Computed values

According to DFT (r2SCAN), PbLuCuSe₃ (space group Cmcm, No. 63) has an electron effective mass of 0.50 m0.
At the r²SCAN+rVV10 level, Li₉Al₄ (space group C2/m, No. 12) shows a highest Drude plasma frequency along any direction of 4.73 eV and a difference between the maximum and minimum plasma frequencies of 1.26 eV.
According to DFT (r2SCAN), Ru3Al2 (space group I4/mmm) (remark: the magnetic order is undecided) has a largest local moment of 0.28 μB, a magnetization of 0.00 T, a spin polarization ratio at the Fermi energy (absolute value) of 0.0 % and an energy of the lowest non-ferromagnetic order relative to the ferromagnetic state of -2 meV per magnetic atom.
At the r²SCAN, averaged at 300 K level, CaMgSn₂O₆ (space group R3, No. 146) shows an average effective mass of holes of 5.36 m0.
According to DFT (PBEsol), SnNb₂CCl₂ (space group P-3m1, No. 164) has a ρ of 5.59 g/cc and a total DOS at the Fermi energy of 0.35 per eV per atom.
According to DFT (r2SCAN), Na₂LiSn₃ (space group I4₁/amd, No. 141) has an electrical resistivity due to phonon scattering at 300 K along the least resistive direction of 38.36 μΩ cm.
At the r²SCAN+rVV10 level, BeF₂ (space group P1, No. 1) shows a mean sound velocity (Debye average) of 3.05 km/s, a fastest elastic wave speed in any crystal direction of 5.69 km/s, a min. single-crystal sound speed (all directions) of 2.04 km/s, a Zac (polycrystalline) of 7.1 MRayl and a Cahill's glass limit of the phonon thermal conductivity at 300 K of 0.83 W/(m K).
At the r²SCAN+rVV10 level, chalcopyrite NaPN₂ (space group I-42d, No. 122) shows an orientation-averaged dn/dp of -0.49 10⁻³ per GPa, a max. stress optical coefficient (SOC) of 8.26 per TPa, a max. AOFM for longitudinal acoustic waves of 1.00 10⁻¹⁵ s³/kg and a largest Brillouin scattering figure of merit n⁷p²/ρv of 28.1 10⁻⁹ m² s/kg.
At the hybrid DFT (HSE06) level, TaNbO₅ (space group I4/mmm, No. 139) shows a calculated minimum vertical gap between the valence and conduction bands of 3.12 eV.
According to HSE06+D3, ZnHfSe3 (space group Cmc21) has an E_f of -1.1 eV atom⁻¹.
According to r²SCAN+rVV10, Nd₃HfAs₅ (space group P6₃/mcm, No. 193) has a transport spin polarization (negative if minority spins dominate) of 0.0 %, an rms Fermi velocity of 6.41 10⁵ m/s, a lowest plasma frequency ωp along any direction of 1.73 eV, a ρλ product of 34.2 10⁻¹⁶ Ω m², a ρ × λ (best axis) of 17.1 10⁻¹⁶ Ω m² and a resistivity–mean free path product along the least favorable axis of 68.5 10⁻¹⁶ Ω m².
At the DFT (PBEsol) level, Ca4Al4Si4H3 (space group P3m1) shows a mean atomic volume of 18 Å3/atom.
According to r²SCAN+U, Li₃MnOF₃ (space group P4/mmm, No. 123) has a ρ of 3.38 g/cc and an energy above the lowest-energy combination of other phases of 39 meV per atom.
At the r²SCAN, static, by perturbation theory level, KLiSi₂O₅ (space group P2₁, No. 4) shows a maximum static SHG coefficient for parallel polarizations of 0.23 pm/V and a powder-averaged static SHG coefficient of 0.16 pm/V.
At the DFT (r2SCAN) level, LuAgSeS (space group I4₁md, No. 109) shows an E_f of -1.4 eV atom⁻¹.
At the a learned potential, which relaxed it where DFT didn't level, AgSn5Sb3P (space group R3m) shows a V (MLIP-relaxed) of 25.67 Å3/atom, a ΔEf (MLIP-only relaxation) of 0.024 eV atom⁻¹ and a distance to the convex hull for the structure optimised solely with a machine-learnt potential of 63 meV per atom.
At the DFT (r2SCAN) level, Li₂RuO₃ (space group C2/m, No. 12) shows an average C_abs/V of a small sphere in water (λ = 400–700 nm) of 1.3 μm² per μm³.
At the r²SCAN+rVV10 level, NaGaI₃Br (space group P2₁/c, No. 14) shows an orientation-averaged dn/dp of 86.66 10⁻³ per GPa, a max. stress optical coefficient (SOC) of 51.62 per TPa, a max. AOFM for longitudinal acoustic waves of 212.3 10⁻¹⁵ s³/kg and a largest Brillouin scattering figure of merit n⁷p²/ρv of 1012.9 10⁻⁹ m² s/kg.
At the r²SCAN+rVV10 with independent particles and HSE06's gap, at long wavelengths level, Cs₂PdCl₄ (space group P4/mmm, No. 123) shows a long-wavelength birefringence in the independent-particle approximation of 0.149 and an index of refraction n(λ → ∞) at the independent-particle level of 1.68. When Cs2PdCl4 (phase not stated) is measured, the refractive index is 1.716 (middle principal value).
According to r²SCAN+rVV10, Cs₂LiLaI₆ (space group P-3m1, No. 164) has an E_f of -1.7 eV atom⁻¹.
At the hybrid DFT (HSE06) level, ice XI (H₂O) shows a calculated minimum vertical gap between the valence and conduction bands of 7.59 eV. When H2O (ice, P63/mmc) is measured, the optical gap is 7.4 eV (ultraviolet absorption edge).
At the DFT (r2SCAN) level, CuScTe₂ (space group P3m1, No. 156) shows a ρ of 5.82 g/cc, an energy above the lowest-energy combination of other phases of 32 meV per atom and an atomization energy per atom of 4.01 eV atom⁻¹.
At the DFT (r2SCAN) level, Na₆OS₂ (space group P-62m, No. 189) shows a mean atomic volume of 18 Å3/atom.
According to DFT (r2SCAN), Rh3Bi2S2 (space group C2/m) has a mean atomic volume of 20 Å3/atom.